## WNb2Mo3 in Amm2
DFT-PBEsol results
incompressibility: 254 GPa

## Pt2AgZn in P4/mmm
PET-OMat-S (machine-learned potential) results
incompressibility: 160 GPa

## MgZn4SSe4 in R3m
DFT-PBEsol results
incompressibility: 63 GPa

## Al2 B1 La1 Os2 in #123
PET-OMat-S (machine-learned potential) results
incompressibility: 144 GPa

## BaPd2Zn in R-3m
SevenNet-l3i5 (machine-learned potential) results
incompressibility: 46 GPa

## Bi1 Ti1 Zn1 in #139
DFT-PBEsol results
incompressibility: 75 GPa

## Ag1 B2 Cu1 S4 in #82
PET-OMAD-S (machine-learned potential) results
incompressibility: 111 GPa

## HfZrNiS4 in Cm
N12 results
incompressibility: 79 GPa

## Br6 Ca1 Mn1 in #5
rVV10 results
incompressibility: 15 GPa

## CeNI in P4/nmm
MACE-MPA-0+D3(BJ) (machine-learned potential) results
incompressibility: 36 GPa

## B6 Sc2 Ti1 in #191
DFT-PBEsol results
incompressibility: 220 GPa

## Sc4PbGe3 in Cm
PET-OMAD-S (machine-learned potential) results
incompressibility: 86 GPa

## Fe1 Pt5 in #65
PET-OMat-S (machine-learned potential) results
incompressibility: 175 GPa

## Br1 Ca1 Cl1 Cs2 I2 in #71
DFT-PBEsol results
incompressibility: 15 GPa

## Cs5 F1 H4 in #12
PET-MAD-S 1.6 (machine-learned potential) results
incompressibility: 11 GPa

## Ag1 As4 Ba2 Li3 Sr2 in #44
DFT-r2SCAN results
incompressibility: 43 GPa

## N2 O1 Se3 in #9
rVV10 results
incompressibility: 17 GPa

## V2W3 in R-3m
DFT-HSE06 results
incompressibility: 278 GPa

## Li8 Po1 Te3 in #221
DFT-PBEsol results
incompressibility: 26 GPa

## Pt1 S8 Sn1 Zr2 in #156
rVV10 results
incompressibility: 42 GPa

## Co1 Pt1 Zn1 Zr1 in #119
DFT-HSE06 results
incompressibility: 153 GPa

## In1 Pt2 Te3 in #164
PET-MAD-S 1.6 (machine-learned potential) results
incompressibility: 34 GPa

## ordered Zn₀.₂₅Cd₀.₇₅Sb₂ in #1
PET-OMat-S (machine-learned potential) results
incompressibility: 32 GPa

## C1 N2 Sn1 in #194
DFT-PBEsol results
incompressibility: 62 GPa